PBE0-D3(BJ)//ωB97X-D3(BJ) run on electron-impact cracking of SnH₃(SH) gas to SnH₂(SH)⁺ + H + 2e⁻ (remark: not checked against measurements) finished: thermochemical onset at 0 K = 10.27 eV
HSE06 on r2SCAN geometries run on InAs (F4̄3m, cubic), substitutional N solute on the As site at a coherent (111) twin boundary, rotation-type twin, total supercell charge 0 (remark: not checked against measurements) finished: ΔE_seg (site adjacent to the fault plane, nearest position, negative = segregation favored) = -0.014 eV
harmonic transition-state theory on RPBE//rev-vdW-DF2 run on CH₂C* → CHC* + H* on C49 TiSi₂(021) (Si-terminated, a < c < b setting) finished: 200 °C forward rate constant, log10(k/s⁻¹) = 4.1, 300 °C forward rate constant, log10(k/s⁻¹) = 5.6, 400 °C forward rate constant, log10(k/s⁻¹) = 6.7, log10 of the reverse rate constant in s⁻¹ at 300 °C, per site at unit coverages = 6.5
HSE06 run on oxygen vacancy with 2 incorporated fluorine atoms near the interface of amorphous SiO₂ on amorphous InGaZnO₄, 5.6 Å from interface 1 on the amorphous SiO₂ side (remark: one site in one model; the defect moves or rebonds away from this site) finished: net spin polarization N↑ − N↓ in charge state +2 = 0.00 μB
transition-state theory on r2SCAN+rVV10 run on amorphous SiOCN with 11% H (modelled as Si40O40N18C10H14), one CO2 molecule, at one cell's bottleneck, in a ring of 10 Si, 3 C and 7 O atoms, centred 1.48 Å from the nearest atom of the undisturbed glass, closest contact O to H 2.06 Å (remark: not checked against measurements; the glass is a bond-switching model; for the intact gas, which may also react with the glass; uncertain by an order of magnitude or more; a real film may be far more permeable) finished: log10 of that cell's dilute-gas permeability in mol/(m s Pa) at 200 °C = -22.4, log10 of that cell's dilute-gas permeability in mol/(m s Pa) at 400 °C = -20.4
transition-state theory with Eckart tunneling on CCSD(T)//ωB97X-D3(BJ) run on exchange reaction MoO₂I₂(g) + SiH₂Cl₂(g) → MoO₂ClI(g) + SiH₂ClI(g) (remark: not checked against measurements; its basis overbinds saddles with such heavy atoms, so the barrier is probably too low) finished: log₁₀[k_∞(100 °C)/(cm³ molec⁻¹ s⁻¹)] = -30.4, log₁₀[k_∞(200 °C)/(cm³ molec⁻¹ s⁻¹)] = -27.1, log₁₀[k_∞(300 °C)/(cm³ molec⁻¹ s⁻¹)] = -25.0, log₁₀[k_∞(400 °C)/(cm³ molec⁻¹ s⁻¹)] = -23.5
PBEsol run on PtTe (R3̄m, rhombohedral), relaxed using the r2SCAN functional (remark: without dispersion, so weakly bound layers or chains may lie too far apart) finished: ballistic-limit conductance per cross-sectional area, current crossing the (0001) plane = 0.511 ×10¹⁵ S/m², ballistic-limit conductance per cross-sectional area, current crossing the (101̄0) plane = 0.684 ×10¹⁵ S/m², ballistic-limit conductance per cross-sectional area, current crossing the (112̄0) plane = 0.688 ×10¹⁵ S/m², ballistic-limit conductance per cross-sectional area, current crossing the (101̄1) plane = 0.681 ×10¹⁵ S/m²
LDA run on wurtzite AlN with Mg on 25% of the cation sites and Zr on 25% of the cation sites, stress-free, one quasi-random Al24Mg12Zr12N48 cell (remark: the same calculation in r2SCAN+rVV10 missed its lab check) finished: k_t² = 36.0 %
r2SCAN on HSE06 geometries run on alpha-quartz SiO₂, defect pair of a fluorine-for-oxygen substitution and a fluorine-for-oxygen substitution, charge +1, spin 1/2, about C1 symmetry, nucleus: F with 2 Si at 1.68 to 1.86 Å, part of the defect, 4.56 Å from the atom with the most spin (remark: this charge is never the stable one; in a test radical the isotropic part was over 25% off the all-electron value) finished: isotropic part of the fluorine-19 hyperfine coupling = 15.9 MHz, anisotropic ¹⁹F hyperfine constant b (A∥ = a + 2b) = 2.25 MHz
rev-vdW-DF2//r2SCAN+rVV10 run on Cl-adsorbed NiAl(110) (θ = 17.3 Cl/nm², initially adsorbate-free surface), reaction 1/2 Cl2(g) → Cl(surface), surface area of 0.92 nm² per cell (remark: r2SCAN+rVV10 missed its lab check; a rebuilt layer, which a real surface needn't reach) finished: average reaction energy from zero to this coverage = -1.79 eV, avg. reaction energy, initial coverage 13.0 nm⁻², final coverage as stated = -1.53 eV
ωB97M(2)//PBE0-D3(BJ) run on gas-phase reaction Rh(OAc)3 + H2 → RhH(OAc)2 + AcOH (remark: not checked against measurements; oxidative addition wasn't searched) finished: H_TS − ΣH(separated reactants) at 298 K, one step = 76.0 kJ/mol
PBE0-D3(BJ) run on the gas-phase reaction Ti(OEt)4 + NH3 → Ti(NH2)(OEt)3 + EtOH (remark: not checked against measurements; the saddle lies below the separated products; the barrier from the reactants' complex may be much higher) finished: H_TS − ΣH(separated reactants) at 298 K, one step = 48.6 kJ/mol, activation entropy at 298 K and 1 bar for a single step, relative to separated reactants = -165 J/(mol K)